free-standing (101) slab of tetragonal (P42/nmc) HfO2 with 6 cation layers, indexed on a 3.6 × 3.6 × 5.2 Å cell, bare, doped with 1 Ti for Hf per 45 Å² cell, dopants in the middle layers by one-shot HSE06 on r²SCAN+rVV10 orbitals and geometries (remark: not checked against measurements) -> E_sol (from rutile TiO2, releasing m-HfO2) 0.242 eV per Ti
M-phase (P21/c) ZrO2 (-111) film with 6 layers of metal ions and vacuum on both sides, bare, doped with 1 Ti for Zr per 44 Å² cell, dopants in the middle layers by r²SCAN+rVV10 (remark: not checked against measurements) -> E_sol (from rutile TiO2, releasing m-ZrO2) 0.394 eV per Ti, magnitude of the change in the vacuum-level step ΔE_vac due to doping 0.08 eV
free-standing (101) slab of tetragonal (P42/nmc) Hf0.5Zr0.5O2 with 6 cation layers, indexed on a 3.6 × 3.6 × 5.2 Å cell, Hf and Zr in alternate planes, bare, doped with 1 Ti for Hf per 45 Å² cell, dopants in the second cation layer by one-shot HSE06 on r²SCAN+rVV10 orbitals and geometries (remark: not checked against measurements) -> E_sol (from rutile TiO2, releasing m-HfO2) 0.075 eV per Ti